[rev-vdW-DF2] Ir(CH₂CHCH)(CO)₃* dissociation into Ir(CO)₃* and CH₂CHCH* on Ir(100) (remark: this method missed its lab check): activation energy from the adsorbed reactant = 0.14 eV
[HSE06 on r²SCAN geometries] F-43m SiGe host with beryllium incorporated at 3.12% of the germanium lattice positions (7.3×10²⁰ cm⁻³), ordered alloy, periodically repeated neutral dopants, lattice constants fixed at the undoped r2SCAN values, no SOC (remark: this method missed its lab check): computed band gap change of the undoped host at the same hole concentration in a jellium background = -0.012 eV, conductivity effective mass of the undoped host with an equal hole concentration in jellium = 0.345 m_e, unscreened plasma energy of the pristine host with as many holes and a uniform compensating background charge = 2.42 eV
[ωB97X-D3(BJ)] the product complex of the gas-phase ligand exchange TaHF4 + SiH4 → TaH2F3 + SiH3F, singlet: S_rel (298 K, 1 bar, separated reactants as zero) = -126.9 J/(mol K), Hirshfeld group charge Q of the atoms originating from the first reactant = -0.13 e
[HISS] F_i defect in amorphous In-Ga-Zn oxide, cation ratio In:Ga:Zn = 1:2:1, site where it relaxes to a fluoride ion in charge state -1, d(F–Zn) = 1.97, 2.10 Å, d(F–Ga) = 1.99 Å, EF = E_CBM, μ_F = ½E(F₂) (remark: a learned potential made the glass; not checked against measurements; one site in one model): formation energy of the defect in the -1 charge state = -3.91 eV